Simulation summary

With TASK on r²SCAN geometries, we obtain for the (111) ISF in boron nitride in F-43m (under 2% tensile biaxial strain in the plane, repeated every 48 Å) (remark: not checked against measurements; a shift away from the gap comes only from the repetition) a calculated bandgap narrowing of -0.037 eV, a VBM shift relative to the perfect crystal of -0.005 eV and a CBM shift relative to the perfect crystal of 0.032 eV.
With HSE06 on r²SCAN geometries, we obtain for the inversion boundary (IDB* model) with (10-10) boundary plane in indium mononitride in P6_3mc (under 3% compressive strain along the plane's normal, counting the work against that constant stress, repeated every 30 Å) (remark: not checked against measurements; a shift away from the gap comes only from the repetition) a calculated bandgap narrowing of -0.019 eV, a VBM shift relative to the perfect crystal of 0.001 eV and a CBM shift relative to the perfect crystal of 0.020 eV.
Calculations on the inclusion of four cubically stacked layers on (0001) in CdSe in P63mc (both faces together, repeated every 57 Å) with TASK on r²SCAN geometries (remark: not checked against measurements) yield a calculated bandgap narrowing of 0.049 eV, a VBM shift relative to the perfect crystal of 0.016 eV and a CBM shift relative to the perfect crystal of -0.033 eV.
Calculations on the (111) ISF in boron monophosphide in F-43m (repeated every 45 Å) with r2SCAN (remark: not checked against measurements; a shift away from the gap comes only from the repetition) yield a calculated bandgap narrowing of 0.022 eV, a VBM shift relative to the perfect crystal of 0.061 eV and a CBM shift relative to the perfect crystal of 0.039 eV.
Calculations on the (111) lamella of four hexagonal-stacked layers in carbon in Fd-3m (both faces together, repeated every 51 Å) with r2SCAN (remark: not checked against measurements; a shift away from the gap comes only from the repetition) yield a calculated bandgap narrowing of 0.075 eV, a VBM shift relative to the perfect crystal of 0.113 eV and a CBM shift relative to the perfect crystal of 0.038 eV.
Calculations on the (110) antiphase boundary in aluminium arsenide in F-43m (after sliding sideways from the ideal structure, under 2% compressive biaxial strain in the plane, repeated every 30 Å) with TASK on r²SCAN geometries (remark: not checked against measurements) yield a calculated bandgap narrowing of 0.526 eV, a VBM shift relative to the perfect crystal of 0.432 eV and a CBM shift relative to the perfect crystal of -0.095 eV.
With TASK on r²SCAN geometries, we obtain for the inversion boundary (IDB* model) with (10-10) boundary plane in beryllium monoxide in P6_3mc (repeated every 30 Å) (remark: not checked against measurements; a shift away from the gap comes only from the repetition) a calculated bandgap narrowing of 0.047 eV, a VBM shift relative to the perfect crystal of 0.048 eV and a CBM shift relative to the perfect crystal of 0.001 eV.
Calculations on the (111) ISF in indium monophosphide in F-43m (repeated every 48 Å) with TASK on r²SCAN geometries (remark: not checked against measurements; a shift away from the gap comes only from the repetition) yield a calculated bandgap narrowing of -0.006 eV, a VBM shift relative to the perfect crystal of 0.008 eV and a CBM shift relative to the perfect crystal of 0.014 eV.
Calculations on the CTB on (111) in germanium in Fd-3m (under 3% compressive strain along the plane's normal, counting the work against that constant stress, repeated every 35 Å) with TASK on r²SCAN geometries (remark: not checked against measurements; a shift away from the gap comes only from the repetition) yield a calculated bandgap narrowing of 0.048 eV, a VBM shift relative to the perfect crystal of -0.006 eV and a CBM shift relative to the perfect crystal of -0.054 eV.
Calculations on the I1 stacking fault on (0001) in zinc monoxide in P6_3mc (under 2% compressive biaxial strain in the plane, repeated every 51 Å) with HSE06 on r²SCAN geometries (remark: not checked against measurements) yield a calculated bandgap narrowing of 0.014 eV, a VBM shift relative to the perfect crystal of 0.007 eV, a CBM shift relative to the perfect crystal of -0.008 eV and a calculated band gap of the unfaulted crystal of 2.523 eV.
Calculations on the (111) ISF in indium monoantimonide in F-43m (under 2% compressive biaxial strain in the plane, repeated every 54 Å) with TASK on r²SCAN geometries (remark: not checked against measurements; a shift away from the gap comes only from the repetition) yield a calculated bandgap narrowing of -0.001 eV, a VBM shift relative to the perfect crystal of 0.008 eV and a CBM shift relative to the perfect crystal of 0.010 eV.
Calculations on the CTB on (111) in gallium(III) antimonide in F-43m (a rotation twin, under 2% tensile biaxial strain in the plane, repeated every 35 Å) with r2SCAN (remark: not checked against measurements) yield a calculated bandgap narrowing of 0.051 eV, a VBM shift relative to the perfect crystal of 0.047 eV and a CBM shift relative to the perfect crystal of -0.003 eV.
Calculations on the I2 stacking fault on (0001) in CdS in P63mc (under 2% tensile biaxial strain in the plane, repeated every 46 Å) with TASK on r²SCAN geometries (remark: not checked against measurements) yield a calculated bandgap narrowing of 0.050 eV, a VBM shift relative to the perfect crystal of 0.013 eV and a CBM shift relative to the perfect crystal of -0.037 eV.
Calculations on the (111) ISF in zinc monosulfide in F-43m (under 2% tensile biaxial strain in the plane, repeated every 52 Å) with HSE06 on r²SCAN geometries (remark: not checked against measurements; a shift away from the gap comes only from the repetition) yield a calculated bandgap narrowing of -0.016 eV, a VBM shift relative to the perfect crystal of -0.006 eV and a CBM shift relative to the perfect crystal of 0.010 eV.
Calculations on the coherent twin boundary on (111) in BAs in F-43m (a rotation twin, under 3% tensile strain along the plane's normal, counting the work against that constant stress, repeated every 34 Å) with r2SCAN (remark: not checked against measurements; a shift away from the gap comes only from the repetition) yield a calculated bandgap narrowing of -0.044 eV, a VBM shift relative to the perfect crystal of 0.019 eV and a CBM shift relative to the perfect crystal of 0.063 eV.
With r2SCAN, we obtain for the CTB on (111) in carborundum in F-43m (a rotation twin, repeated every 35 Å) (remark: not checked against measurements; a shift away from the gap comes only from the repetition; not converged with the faults' spacing) a calculated bandgap narrowing of -0.050 eV, a VBM shift relative to the perfect crystal of 0.018 eV and a CBM shift relative to the perfect crystal of 0.067 eV.